First-principles data

At the DFT-PBEsol level, neutral Vac_{Te} (site 4 of 5) in ordered Cd0.8Hg0.2Te (No. 8) (30-atom supercell, elemental reference states) shows a defect formation energy of 1.90 eV.
According to DFT-HSE06, neutral Vac_{O} (site 3 of 3) in Ba2Cu3O5 (No. 65) (50-atom simulation cell) has a density of states within about 0.4 eV of the Fermi level of 0.187 states/eV per atom.
According to BEEF-vdW, neutral Pt_{Cu} (site 2 of 3) in Pt6AuCu5 (No. 71) (36-atom simulation cell) has a density of states within about 0.4 eV of the Fermi level of 0.965 states/eV per atom.
According to HISS, MgZr2Ti (No. 123) (remark: doubtful) has a mean Fermi velocity of 3.157 10⁵ m/s.
At the DFT-PBEsol level, the TaIrRh (10-10) surface (No. 194) (7.6 Å slab) shows a surface energy of 2.63 J/m².
At the HISS+SOC level, a nanosheet of Hf2Sn2PtSe10 (No. 8) (2-layer slab) shows an electron affinity of 4.82 eV.
According to r2SCAN+D4, a nanosheet of CaPS3 (No. 148) (number of layers: 1) has a mean electron mass of 0.63 electron masses.
At the HISS level, the TiTa4Mo5 (110) surface (No. 123) (9.0 Å slab) shows a work function of 4.86 eV.